At the PET-OMAD-S (machine-learned potential) level, a (010)-oriented surface of Sc5AlN6 (Cmmm, #65) (thickness t = 6.6 Å) shows a γ_surf of 1.23 J/m².

At the DFT-r2SCAN level, an Al_B center (site 2 of 2) in β-mercury tetraborate (substituted fraction x = 1/16) shows a substitutional energy of -0.70 eV.

At the r2SCAN+D3(BJ) level, W3SeS5 (Cm, #8) shows a shear modulus (VRH average) of 41.75 GPa, an aggregate Young's modulus Y (VRH) of 101.8 GPa, an enthalpy of mixing ΔH_mix from the R3m end members WS2 and WSe2 of 0.913 meV per atom and an isotropic Poisson ratio (VRH) of 0.219.

At the r2SCAN+rVV10 level, BaOsCoO6 (P312) (remark: doubtful) shows a hole eff. mass (directional harmonic avg.) of 1.970 m_e.

According to DFT-HSE06, TaRhNi4 (F-43m) has a bulk modulus of 257 GPa.

At the DFT-r2SCAN level, a (100)-oriented surface of RbKCaH4 (I4mm, #107) (thickness t = 6.6 Å) shows a γ_surf of 0.31 J/m².

At the GW (G₀W₀@HSE06) level, Sr4O3 (P-43m) shows a calculated band gap of 1.10 eV.

At the BLYP level, a (101)-oriented surface of Ti3FeIr2 (P4/mmm, #123) (thickness t = 11.2 Å) shows an E_vac − E_F of 2.73 eV.

According to DFT-r2SCAN, Mo substituting for W (next to 6 Si, 2 Ti and 4 W) in W2Ti3V3Si8 (Pmm2) (1 in 4) has a substitutional energy of -0.38 eV.

At the HSEsol level, Mg2ZrPt3 (P4/mmm, #123) shows a DOS within ~0.4 eV of E_F of 0.394 states/eV per atom.

At the HSE12 level, a (100)-oriented surface of Mo3CoNi2Si3 (Imm2, #44) (thickness t = 7.4 Å) (remark: doubtful: it includes the strain energy of another functional's geometry) shows a γ_surf of 2.00 J/m².

At the r2SCAN-L level, Au12AgIn3 (Amm2, #38) shows a DOS within ~0.4 eV of E_F of 0.299 states/eV per atom.

According to DFT-PBEsol, a (110) film of ZrO2 (about 7 Å thick) has a calculated band gap of 3.57 eV.

According to rVV10, Sb substituting for Te (site 1 of 4) in HfTiSe2Te2 (P3m1) (1 in 12) has a substitutional energy of 1.19 eV.

At the r2SCAN+D3(BJ) level, a V_Al^{0} center in TiTaAl2 (P4/mmm, #123) (relative to the pure elements, supercell of 32 atoms) shows a formation energy E_f of 3.29 eV.

According to DFT-r2SCAN, a neutral Cu vacancy (site 1 of 4) in Au5Cu7 (C2/m) (36-atom cell) has a mean radial displacement of the defect's first coordination shell (positive outward) of -0.032 Å and a greatest distance moved by any host atom of 0.154 Å.

At the DFT-r2SCAN level, a (001)-oriented surface of UMn4P2 (P42/mnm, #136) (thickness t = 8.9 Å) (remark: doubtful) shows a DOS within ~0.2 eV of E_F of 1.366 states/eV per atom.

At the DFT-r2SCAN level, Fe substituting for Al in τ-MnAl (P4/mmm) (1 in 16) (remark: doubtful) shows a total magnetic moment per cell of 46.17 μ_B.

At the r2SCAN+SOC level, a neutral Al interstitial in Sr2In2Al (C2/m) (30-atom cell) shows a DOS within ~0.4 eV of E_F of 0.432 states/eV per atom.

At the PET-OMat-S (machine-learned potential) level, a (11-20)-oriented surface of PtPd2Te3Se3 (P3m1, #156) (thickness t = 5.9 Å) shows a γ_surf of 0.55 J/m².

At the DFT-PBEsol level, a Cl_S center (site 2 of 3) in AlPS3Se (P1, #1) (substituted fraction x = 1/18) shows a substitutional energy of 0.14 eV.

At the PET-OMat-S (machine-learned potential) level, a (100)-oriented surface of SrFeCoSi2 (I-4m2, #119) (thickness t = 11.9 Å) shows a γ_surf of 1.51 J/m².

According to PET-MAD-S 1.6 (machine-learned potential), BeCd3Se4 (P-43m, #215) has a bulk modulus of 54 GPa.

At the DFT-PBEsol level, a (10-10)-oriented surface of tin arsenide (SnAs) (P63/mmc, #194) (thickness t = 13.7 Å) shows a DOS within ~0.2 eV of E_F of 0.339 states/eV per atom.